PbGeS2 (R3m) / r2SCAN+rVV10 / net magnetic moment μ: 0.00 μB/atom
calcite-type indium borate / DFT-HSE06 / net magnetic moment μ: 0.00 μB/atom
AuAl31Bi16Sb16 (C2, no. 5) / r2SCAN+rVV10 / net magnetic moment μ: 0.00 μB/atom
Ba16LaMn7O32 (C2/m) / r2SCAN+U (remark: the magnetic order is undecided) / net magnetic moment μ: 0.00 μB/atom
CuNiV4O12 (C2, no. 5) / DFT-HSE06 (remark: the magnetic order is undecided) / net magnetic moment μ: 0.17 μB/atom
half-Heusler ScPtSb / r2SCANh / net magnetic moment μ: 0.00 μB/atom
TlAg4Se3 (P4/mmm, no. 123) / DFT-r2SCAN / net magnetic moment μ: 0.00 μB/atom
KZnP (P6_3/mmc, no. 194) / r2SCAN+rVV10 / net magnetic moment μ: 0.00 μB/atom
Mn4SbAs3 (P-6m2) / DFT-r2SCAN / net magnetic moment μ: 1.85 μB/atom
Cs2K4Zn2O5 (C2/m, no. 12) / DFT-r2SCAN / net magnetic moment μ: 0.00 μB/atom
C5H4O3N2S2 (P-1, no. 2) / r2SCAN+rVV10 / net magnetic moment μ: 0.00 μB/atom
Zn4TeSe3 (Pmm2, no. 25) / r2SCAN+rVV10 / net magnetic moment μ: 0.00 μB/atom
Zr2CdAl (P4/mmm) / DFT-r2SCAN / net magnetic moment μ: 0.00 μB/atom
Rb2SrBr4 (Pbam) / r2SCAN+rVV10 / net magnetic moment μ: 0.00 μB/atom
KNaSe (P4/nmm) / r2SCAN+rVV10 / net magnetic moment μ: 0.00 μB/atom
LaCuZnP2 (P3m1, no. 156) / DFT-r2SCAN / net magnetic moment μ: 0.00 μB/atom